First-principles data

According to PBEsol on HSE06 geometries, the Zn–Zr complex (Zn$_\text{Al}$–Zr$_\text{Al}$) in AlN (charge +1, spin 1/2, about Cs symmetry, nucleus: Al with 4 N at 1.87 to 1.90 Å, 1.9 Å from the atom with the most spin) has a quadrupole coupling constant C$_{Q}$(²⁷Al) of 4.04 MHz and a net unpaired spin inside the atomic Voronoi polyhedron of 0.001 electrons. According to HSE06, the Hf–vacancy complex (Hf$_\text{Al}$–V$_\text{Al}$) in theta-Al$_{2}$O$_{3}$ (charge -1, spin 1/2, on the Al site with 4 O at a mean 1.77 Å and the Al site with 6 O at a mean 1.93 Å, about Cs symmetry, nucleus: Al with 4 O at 1.75 to 1.79 Å, 4.33 Å from the atom with the most spin, mean of 2 alike) has a quadrupole coupling constant C$_{Q}$(²⁷Al) of 5.50 MHz, a nuclear quadrupole coupling asymmetry η of 0.80 and a net unpaired spin inside the atomic Voronoi polyhedron of 0.001 electrons.